Simulation summary

With rev-vdW-DF2//r2SCAN+rVV10, we obtain for the etch step SF4(g) → F (on 1 Ga) + SF3 (on 1 Sb) (SF4 breaking its S-F bond) on bare GaSb(110) (1.58 nm² cell) (remark: not checked against measurements) a reaction energy (from the separated reactants to the product) of -0.73 eV.
With HSE06 ΔSCF on r2SCAN+rVV10 geometries, we obtain for a Zr atom (in a molecule with no bond to the surface; bonded to 4 N) of intact adsorbed Zr(NMe2)4 on β-Si<sub>3</sub>N<sub>4</sub>(0001) surface with 6.0 NH<sub>2</sub> and 6.0 NH groups per nm² (surface coverage 0.67 nm⁻²) (remark: its lab check passed, but had no case like this; its calibration, in a metal, may not carry over; less sure for a transition metal in a compound) a core-level Zr 3d5/2 binding energy (from the vacuum level of the adsorbate-free surface, calibrated to one measured line) of 184.62 eV.
With optB86b-vdW on r2SCAN geometries, we obtain for Cr on Al's site in Mo3Al (Pm-3n) (rich limits set by the pure elements or spontaneous vacancies, ignoring other compounds) (remark: not checked against measurements) a solution energy (Mo-rich, Cr from bulk Cr) of 0.84 eV and a solution energy (Al-rich, Cr from bulk Cr) of 1.75 eV.
With HSE06, we obtain for interstitial O near the interface of amorphous Al2O3 on amorphous InGaZnO4 (0.9 Å into the amorphous Al2O3 from interface 2, bonded to 2 O at charge +2, bonded to 3 Al at charge -2) (remark: one site in one model; not converged with the cell's size; its depth differs with its charge; this method missed its lab check) a transition level above valence band of amorphous InGaZnO4 (+1/0) of 1.30 eV, a transition level below conduction band of amorphous InGaZnO4 (+1/0) of 1.33 eV, a transition level above valence band of amorphous Al2O3 (+1/0) of 1.13 eV and a transition level below conduction band of amorphous Al2O3 (+1/0) of 4.30 eV.
Calculations on a surface O atom (bonded to H and 3 Cu; donating an H bond to O, donating an H bond to S; 0.1 Å below the adsorbate-free surface's top heavy atom) beside reacted MeSO3H (split into CH3O3S (on Cu) and H (on O)) on bare Cu<sub>2</sub>O (111) substrate (surface coverage 0.81 nm⁻²) with HSE06 ΔSCF on r2SCAN+rVV10 geometries (remark: its lab check passed, but had no case like this; another termination may be more stable; the surface is metastable, as it has a lower form; includes a rearrangement of the slab; other products may be lower) yield a core-level O 1s binding energy (from the vacuum level of the adsorbate-free surface, calibrated to one measured line) of 537.47 eV and a core-level O 1s binding-energy shift (relative to the substrate's own line) of 1.80 eV.
Calculations on the hydrolysis of the Si–O bond of Si(CH<sub>3</sub>)<sub>2</sub>F-OSiH<sub>3</sub> (a low-k organosilicate cluster model) in aqueous solution (associative route in pure H₂O, 3 explicit waters in addition to the reactants) with ωB97M-V/SMD//B3LYP-D4 (remark: this method missed its lab check; the change with temperature is unreliable) yield a Gibbs energy barrier at 80 °C (largest rise from the reactants or any minimum reached first) of 104.0 kJ/mol, a log10 of the Eyring rate per bond in s⁻¹ (80 °C, in pure water) of -2.5, a Gibbs energy barrier at 160 °C (largest rise from the reactants or any minimum reached first) of 117.5 kJ/mol and a log10 of the Eyring rate per bond in s⁻¹ (160 °C, in pure water) of -1.2.
With r2SCAN, we obtain for an extra O atom in amorphous WN (mean over cells, without zero-point energy) (remark: not checked against measurements; one hop may have a higher saddle; an unconverged hop may be higher; leaves out a cell with no converged saddle; for H in metallic glasses such barriers are mostly above the measured ones; a learned potential made the glass) an activation energy of diffusion of 2.64 eV.
With HSE06 on r2SCAN geometries, we obtain for an excess Na atom in non-crystalline HfAl<sub>2</sub>O<sub>5</sub> (charge state +1, averaged over cells) (remark: not checked against measurements; a learned potential made the glass; a lower path may be missing) a barrier to migrate 10 Å from its lowest site of 2.31 eV.
With PBEsol on HSE06 geometries, we obtain for the (Ga<sub>Al</sub> + Hf<sub>Al</sub>) complex in wurtzite AlN (charge 0, spin 1/2, about C1 symmetry, nucleus: Al with 4 N at 1.90 to 1.92 Å, 2.97 Å from the atom with the most spin) a quadrupole coupling eQVzz/h of ²⁷Al of -1.79 MHz and a net spin on the atom (in its Voronoi cell) of 0.108 electrons.
With TASK on r2SCAN+rVV10 geometries, we obtain for a w-Al<sub>0.67</sub>Sc<sub>0.33</sub>N(0001) capacitor (W(110) electrodes, shorted, V = 0) (8 cation planes thick, ordered alloy with zigzag chains of the rarer cation, bcc W strained to fit the film, abrupt single-domain model, with 1 N added for each outermost cation at its top interface, polarized away from the top interface) (remark: not checked against measurements; an electrode reconstructed) a shift of the top interface's electron barrier from the stoichiometric interface's of 1.65 eV.
With DD-r2SCAN, we obtain for Ge<sub>Hf</sub> in ordered Hf<sub>0.5</sub>Zr<sub>0.5</sub>O<sub>2</sub> (Pc) (spin state with total moment 1 μB for defect charge +1 and 0 μB for defect charge 0) (remark: such values missed their lab check) a vertical emission energy if radiative (electron capture at charge +1) of 3.73 eV.
Calculations on a neutral Se atom on As's site in bare AlAs(110) (1.36 nm² surface cell) with rev-vdW-DF2//r2SCAN+rVV10 (remark: r2SCAN+rVV10 missed its lab check; may include the trapping of the dopant's carrier) yield a segregation energy from the sixth atomic layer to the top atomic layer (negative if favourable) of -0.67 eV, a segregation energy from the sixth atomic layer to the second atomic layer (negative if favourable) of -0.07 eV, a segregation energy from the sixth atomic layer to the third atomic layer (negative if favourable) of -0.30 eV and a segregation energy from the sixth atomic layer to the fourth atomic layer (negative if favourable) of -0.22 eV.
Calculations on a Cl atom (bonded to Si, and to 2 Hf of the surface; one of 2 alike) of intact adsorbed Si2Cl6 on pristine monoclinic HfO<sub>2</sub>(001) (surface coverage 0.95 nm⁻²) with r2SCAN on r2SCAN+rVV10 geometries (remark: the surface is metastable, as it has a lower form; at best metastable, as a reacted form is lower) yield a Bader charge of Cl (ground state) of -0.71 e, a Bader charge of Cl (with the core hole, counting its charge) of -0.04 e, an adsorbate's gain of Bader electrons with the core hole (which overstates the charge transfer) of 0.20 and a range of the initial-state Cl 2p3/2 shifts over the like atoms (highest less lowest) of 0.28 eV.
Calculations on grain-boundary Ti in fcc Al, S11 (332)[1-10] symmetric tilt boundary (one segregated atom for every 1.12 nm² of boundary) with r2SCAN (remark: not checked against measurements; may depend on the cell's size) yield a free-surface segregation energy from a substitutional site in bulk Al (negative if bound) (solute at its most stable site on either fracture surface) of 0.03 eV.
With dielectric-dependent r2SCAN hybrid on r2SCAN geometries, we obtain for Ga on Si's site at the Si core of the 30° Shockley partial in SiC (F-43m) (Burgers vector 1/6⟨112⟩, line along ⟨110⟩, glide plane (111), core structure: glide set, with its core atoms paired along the line, one defect per 12.3 Å of line) (remark: the same calculation in r2SCAN missed its lab check in Si) a binding energy to the dislocation (positive if they attract, Fermi level at mid-gap, charge +1 at the core and -1 in the bulk) of 1.10 eV.
With PBEsol ΔSCF on r2SCAN+rVV10 geometries, we obtain for a surface Zn atom (bonded to 4 O; 1.3 Å below the adsorbate-free surface's top heavy atom; one of 2 alike) beside intact adsorbed N2H4 on hydroxylated wurtzite ZnO(0001) (5.6 bridging OH/nm²) (surface coverage 0.92 nm⁻²) (remark: the slab has an unscreened polarization field; the slab's own field lowers the top's lines by roughly 0.2 eV against the substrate's; its calibration, in a metal, may not carry over; a bond of the surface opens) a core-level Zn 2p3/2 binding energy (from the vacuum level of the adsorbate-free surface, calibrated to one measured line) of 1024.55 eV.
With RPBE, we obtain for W diffusion along the Σ7 (21-30)[0001] symmetric tilt grain boundary in hcp Ru (remark: the same calculation in r2SCAN missed its lab check) a segregation energy from its most stable site in bulk Ru (negative if bound) of -0.30 eV.
With PBE0-D3(BJ) on r2SCAN+rVV10 geometries, we obtain for the reaction Al-O + NH3 → Al-NH2 + H-O of one molecule with one Al-O bond in amorphous LaAlO3 (at one 1.76 Å bond picked as typical, with the attacked Al bonded to 4 O, and the leaving O to 2 Al and 1 La at angles of 120° and 134° to the bond) (remark: a learned potential made the glass) a calculated gap of the cell at Γ (before the molecule comes) of 5.87 eV and a calculated gap of the cell at Γ (with the molecule beside it, before it reacts) of 5.80 eV.
Calculations on a Zn atom (bonded to 5 O; 2.63 Å from the defect) at interstitial H (charge -1; as a hydroxyl; nearest metals Zn at 2.5 Å, In at 2.5 Å, Zn at 2.6 Å, In at 2.7 Å and Zn at 2.7 Å) in amorphous In-Zn oxide (In:Zn = 1:3) with HSE06 on r2SCAN geometries (remark: such values missed their lab check; a learned potential made the glass; it may ionize in a larger cell; metals trap two of the electrons, and in HSE06 such forms are almost never as stable as charge +1) yield a quadrupole coupling C_Q of ⁶⁷Zn of 24.7 MHz.
Calculations on a surface Si atom (bonded to 3 Ge, and to Si of the adsorbate; level with the adsorbate-free surface's top heavy atom) beside the adsorbed product of the step Si-H* + SiH2(NEt2)2 → Si-SiH2(NEt2)* + HNEt2 on Si<sub>0.5</sub>Ge<sub>0.5</sub>(100)-(2×1) with the dangling bond of every dimer atom saturated by one H (surface coverage 0.82 nm⁻²) with r2SCAN+rVV10 (remark: one random arrangement of the alloy; the product may have lower forms) yield a shortest bond length Si-Ge of 2.39 Å, a longest bond length Si-Ge of 2.45 Å and a bond length Si-Si (to the adsorbate) of 2.36 Å.
Calculations on Ge on Y's site next to Si on Y's site in cubic Y2O3 (Ia-3) (charge -2, C1 symmetry, local vibrational mode: the 2nd highest of 3, mainly a stretch of O-Si) with HSE06 at r2SCAN's lattice (remark: its lab check passed, but had no case like this) yield a harmonic wavenumber of 778 cm-1.
Calculations on the Ge interstitial defect in hydrogenated amorphous silicon nitride with excess Si (SiN:H, 13 at.% H) (q = 0, ensemble mean over amorphous models, lowest-energy site in each) with PBEsol on r2SCAN geometries (remark: not checked against measurements; the glass is a bond-switching model) yield a solution energy (against bulk Ge) of 0.83 eV and a solution energy (against a free Ge atom) of -3.32 eV.
With optB88-vdW//rev-vdW-DF2, we obtain for the formation of 2 NH<sub>2</sub>* from N<sub>2</sub>H<sub>4</sub>* on Mo(110) at a precoverage of 1.7 C<sub>6</sub>H<sub>6</sub> nm⁻² (surface cell area 1.75 nm²) (remark: the same calculation in rev-vdW-DF2 missed its lab check on clean surfaces' barriers) an activation barrier from the adsorbed reactant of 0.17 eV and a reverse activation barrier from the separately adsorbed products of 3.05 eV.
Calculations on a gain peak (mostly the Si-O stretch of OH bonded to Si) in the infrared difference spectrum (after less before, reacting groups only, field normal to the surface, 20 cm-1 line width) of the step (O)2Hf(NEtMe)2* + H2O → (O)2Hf(NEtMe)(OH)* + HNEtMe (earlier: Hf(NEtMe)4 binds at O-H and loses NEtMe as HNEtMe, then the grafted group loses NEtMe as HNEtMe to another O-H) on amorphous SiO<sub>2</sub> surface model (OH coverage = 4.1 nm⁻²) (cell area 1.5 nm²) with r2SCAN+rVV10 (remark: not checked against measurements; one small patch, and a learned potential made the glass; the product may have lower forms) yield an infrared intensity gained (per cell, as that of one line of the same height) of 35 km/mol.